* RbCaClI2 [P4/mmm], at 4 GPa: LDA theoretical band gap 3.56 eV